Calculated properties

When a (010) slab of orthorhombic KNb$_{3}$O$_{8}$ (potassium triniobate) in Cmcm (slab: large) is calculated with the study of adsorption in HSE06 (starting from r2SCAN's structures), the ΔE$_{ads}$(OH) at the HSE06 level is 2.53 eV.
When a (120) slab of orthorhombic Y$_{2}$WO$_{6}$ (yttrium oxytungstate) in P2$_{1}$2$_{1}$2$_{1}$ is calculated with the study of adsorption in HSE06 (starting from r2SCAN's structures), the ΔE$_{ads}$(OH) at the HSE06 level is 0.90 eV.
When the (010) surface of MgZn4O5 in Pna21 (slab: large) is calculated with the study of adsorption in HSE06 (starting from r2SCAN's structures), the ΔE$_{ads}$(OH) at the HSE06 level is 2.09 eV.
When a (0001)-oriented rhombohedral W$_{3}$HfNiO$_{12}$ surface in R$\bar{3}$ (slab: large) is calculated with the study of adsorption in HSE06 (starting from r2SCAN's structures), the ΔE$_{ads}$(OH) at the HSE06 level is 1.64 eV.
When a (100)-oriented orthorhombic Mo$_{2}$Sc$_{2}$MnO$_{12}$ surface in Pbcn (slab: large) is calculated with the study of adsorption in HSE06 (starting from r2SCAN's structures), the ΔE$_{ads}$(OH) at the HSE06 level is 2.33 eV.
When a (100)-oriented orthorhombic yttrium molybdate surface in Pbcn is calculated with the study of adsorption in HSE06 (starting from r2SCAN's structures), the ΔE$_{ads}$(OH) at the HSE06 level is 2.23 eV.
When the (010) surface of TmTaO4 in P2/c is calculated with the study of adsorption in HSE06 (starting from r2SCAN's structures), the ΔE$_{ads}$(OH) at the HSE06 level is 2.29 eV.
When a (10$\bar{1}$0)-oriented HP-bismuth sesquioxide surface (slab: large) is calculated with the study of adsorption in HSE06 (starting from r2SCAN's structures), the ΔE$_{ads}$(OH) at the HSE06 level is 1.59 eV.
We ran the study of adsorption in HSE06 (starting from r2SCAN's structures) on a (111)-oriented cubic YLa$_{3}$O$_{6}$ surface in Ia$\bar{3}$ and found that its ΔE$_{ads}$(OH) at the HSE06 level is 1.00 eV.
When the (11-1) surface of FeSbO4 in P2/c (slab: large) is calculated with the study of adsorption in HSE06 (starting from r2SCAN's structures), the ΔE$_{ads}$(OH) at the HSE06 level is 1.41 eV.
When a (0001)-oriented hexagonal Bi$_{2}$Si$_{3}$O$_{9}$ surface in P6$_{3}$/m (slab: large) is calculated with the study of adsorption in HSE06 (starting from r2SCAN's structures), the ΔE$_{ads}$(OH) at the HSE06 level is 2.61 eV.